Simulation summary

At the DFT (PBE) level, monoclinic Al1 B6 Sb7 [Cm] (-1.2% uniaxial strain parallel to [100]) shows a longest distance from Sb to its first shell of neighbours of 2.597 Å and a mean transverse strain of 0.292 %.
According to DFT (PBE), orthorhombic As6 Bi1 Ni8 Sb1 [Fmm2] (-3% uniaxial strain parallel to [001]) has a longest distance from Sb to its first shell of neighbours of 2.544 Å and a mean transverse strain of 1.134 %.
According to DFT (PBEsol), monoclinic I3 P3 Sb4 [Pm] (under 2 GPa) has a longest distance from Sb to its first shell of neighbours of 3.217 Å and a change in volume of -6.805 %.
According to DFT (PBEsol), Ag3Sb [Pmm2] (-0.5% biaxial strain in the (001) plane) has a longest distance from Sb to its first shell of neighbours of 3.137 Å and a strain normal to the (001) plane of 0.626 %.
At the PBE+D3(BJ) level, orthorhombic Sb2 Se3 [Pnma] ((100) biaxial strain, ε = -1%) shows a longest distance from Sb to its first shell of neighbours of 3.076 Å and a strain normal to the (100) plane of 0.997 %.
At the DFT (PBEsol) level, In2GaAlSbAs3 [Pmm2] shows a longest distance from Sb to its first shell of neighbours of 2.766 Å.
According to DFT (PBEsol), In4GaAs3Sb2 [Cm] (-0.8% biaxial strain in the (010) plane) has a longest distance from Sb to its first shell of neighbours of 2.803 Å and a strain normal to the (010) plane of 0.581 %.
At the DFT (PBEsol) level, orthorhombic Al1 As2 In2 Sb1 [Imm2] (-2% uniaxial strain parallel to [001]) shows a longest distance from Sb to its first shell of neighbours of 2.768 Å and a mean transverse strain of 0.697 %.